DFT results

BaAgAuSnSe4 in C2 by r2SCAN+rVV10 => mean vibrational wavenumber of the Ag sublattice 80 cm⁻¹, mean vibrational wavenumber of the Ba sublattice 70 cm⁻¹, mean vibrational wavenumber of the Au sublattice 71 cm⁻¹, mean vibrational wavenumber of the Sn sublattice 143 cm⁻¹, mean vibrational wavenumber of the Se sublattice 137 cm⁻¹
A15 Zr$_3$Sn by r2SCAN meta-GGA => mean vibrational wavenumber of the Zr sublattice 129 cm⁻¹, mean vibrational wavenumber of the Sn sublattice 120 cm⁻¹
S phase (MgCuAl$_2$) by r2SCAN meta-GGA => mean vibrational wavenumber of the Mg sublattice 195 cm⁻¹, mean vibrational wavenumber of the Cu sublattice 165 cm⁻¹, mean vibrational wavenumber of the Al sublattice 250 cm⁻¹
Sr$_5$V$_3$O$_{12}$Br in P6$_3$/m by r2SCAN meta-GGA => mean vibrational wavenumber of the Sr sublattice 127 cm⁻¹, mean vibrational wavenumber of the V sublattice 425 cm⁻¹, mean vibrational wavenumber of the O sublattice 414 cm⁻¹, mean vibrational wavenumber of the Br sublattice 104 cm⁻¹
K3AuSe2 in R-3c by r2SCAN+rVV10 => mean vibrational wavenumber of the K sublattice 111 cm⁻¹, mean vibrational wavenumber of the Au sublattice 77 cm⁻¹, mean vibrational wavenumber of the Se sublattice 121 cm⁻¹
orthorhombic MnAl$_6$ by r2SCAN meta-GGA => mean vibrational wavenumber of the Mn sublattice 242 cm⁻¹, mean vibrational wavenumber of the Al sublattice 250 cm⁻¹
Rb$_2$MnSe$_2$ in Ibam by r2SCAN+rVV10 => mean vibrational wavenumber of the Rb sublattice 74 cm⁻¹, mean vibrational wavenumber of the Mn sublattice 167 cm⁻¹, mean vibrational wavenumber of the Se sublattice 117 cm⁻¹
NH4BAsO4F in Cc by r2SCAN+rVV10 => mean vibrational wavenumber of the N sublattice 640 cm⁻¹, mean vibrational wavenumber of the H sublattice 1753 cm⁻¹, mean vibrational wavenumber of the B sublattice 851 cm⁻¹, mean vibrational wavenumber of the As sublattice 330 cm⁻¹, mean vibrational wavenumber of the O sublattice 517 cm⁻¹, mean vibrational wavenumber of the F sublattice 354 cm⁻¹
defect chalcopyrite HgGa$_2$Te$_4$ by r2SCAN+rVV10 => mean vibrational wavenumber of the Hg sublattice 62 cm⁻¹, mean vibrational wavenumber of the Ga sublattice 161 cm⁻¹, mean vibrational wavenumber of the Te sublattice 107 cm⁻¹
Ba2Sc2O5 in P4/mmm by r2SCAN meta-GGA => mean vibrational wavenumber of the Ba sublattice 99 cm⁻¹, mean vibrational wavenumber of the Sc sublattice 303 cm⁻¹, mean vibrational wavenumber of the O sublattice 346 cm⁻¹
BaSm$_2$PdO$_5$ in P4/mbm by r2SCAN meta-GGA => mean vibrational wavenumber of the Ba sublattice 93 cm⁻¹, mean vibrational wavenumber of the Sm sublattice 143 cm⁻¹, mean vibrational wavenumber of the Pd sublattice 212 cm⁻¹, mean vibrational wavenumber of the O sublattice 375 cm⁻¹
Heusler Ni$_2$ZrIn by r2SCAN meta-GGA => mean vibrational wavenumber of the Ni sublattice 130 cm⁻¹, mean vibrational wavenumber of the Zr sublattice 167 cm⁻¹, mean vibrational wavenumber of the In sublattice 139 cm⁻¹
Sc$_4$ZrN$_4$ in I4/m by r2SCAN meta-GGA => mean vibrational wavenumber of the Sc sublattice 275 cm⁻¹, mean vibrational wavenumber of the Zr sublattice 187 cm⁻¹, mean vibrational wavenumber of the N sublattice 463 cm⁻¹
TaZn$_2$ in P6$_3$/mmc by r2SCAN meta-GGA => mean vibrational wavenumber of the Ta sublattice 126 cm⁻¹, mean vibrational wavenumber of the Zn sublattice 184 cm⁻¹
Nd2MgTiO6 in P21/c by r2SCAN meta-GGA => mean vibrational wavenumber of the Nd sublattice 134 cm⁻¹, mean vibrational wavenumber of the Mg sublattice 352 cm⁻¹, mean vibrational wavenumber of the Ti sublattice 323 cm⁻¹, mean vibrational wavenumber of the O sublattice 415 cm⁻¹
zircon LuVO$_4$ by r2SCAN meta-GGA => mean vibrational wavenumber of the Lu sublattice 127 cm⁻¹, mean vibrational wavenumber of the V sublattice 435 cm⁻¹, mean vibrational wavenumber of the O sublattice 438 cm⁻¹
BaGa(BO$_3$)F$_2$ in P6$_3$/m by r2SCAN meta-GGA => mean vibrational wavenumber of the Ba sublattice 94 cm⁻¹, mean vibrational wavenumber of the Ga sublattice 252 cm⁻¹, mean vibrational wavenumber of the B sublattice 910 cm⁻¹, mean vibrational wavenumber of the O sublattice 526 cm⁻¹, mean vibrational wavenumber of the F sublattice 259 cm⁻¹
HgCd2Se3 in Cc by r2SCAN+rVV10 => mean vibrational wavenumber of the Hg sublattice 58 cm⁻¹, mean vibrational wavenumber of the Cd sublattice 98 cm⁻¹, mean vibrational wavenumber of the Se sublattice 148 cm⁻¹
LiBaB$_3$S$_6$ in Cc by r2SCAN meta-GGA => mean vibrational wavenumber of the Li sublattice 282 cm⁻¹, mean vibrational wavenumber of the Ba sublattice 77 cm⁻¹, mean vibrational wavenumber of the B sublattice 650 cm⁻¹, mean vibrational wavenumber of the S sublattice 255 cm⁻¹
TlCuHfSe$_3$ in Cmcm by r2SCAN meta-GGA => mean vibrational wavenumber of the Tl sublattice 38 cm⁻¹, mean vibrational wavenumber of the Cu sublattice 123 cm⁻¹, mean vibrational wavenumber of the Hf sublattice 96 cm⁻¹, mean vibrational wavenumber of the Se sublattice 147 cm⁻¹
Mg$_{14}$CoFeO$_{16}$ in P4/mmm by r2SCAN+U => mean vibrational wavenumber of the Mg sublattice 346 cm⁻¹, mean vibrational wavenumber of the Co sublattice 225 cm⁻¹, mean vibrational wavenumber of the Fe sublattice 227 cm⁻¹, mean vibrational wavenumber of the O sublattice 440 cm⁻¹
SrMg(SO$_4$)$_2$ in R$\bar{3}$ by r2SCAN meta-GGA => mean vibrational wavenumber of the Sr sublattice 100 cm⁻¹, mean vibrational wavenumber of the Mg sublattice 306 cm⁻¹, mean vibrational wavenumber of the S sublattice 697 cm⁻¹, mean vibrational wavenumber of the O sublattice 520 cm⁻¹
Cs$_3$OBr in P6$_3$/mmc by r2SCAN+rVV10 => mean vibrational wavenumber of the Cs sublattice 63 cm⁻¹, mean vibrational wavenumber of the O sublattice 238 cm⁻¹, mean vibrational wavenumber of the Br sublattice 53 cm⁻¹
Cu$_2$CdSiTe$_2$S$_2$ in C2 by r2SCAN meta-GGA => mean vibrational wavenumber of the Cu sublattice 112 cm⁻¹, mean vibrational wavenumber of the Cd sublattice 94 cm⁻¹, mean vibrational wavenumber of the Si sublattice 340 cm⁻¹, mean vibrational wavenumber of the Te sublattice 118 cm⁻¹, mean vibrational wavenumber of the S sublattice 261 cm⁻¹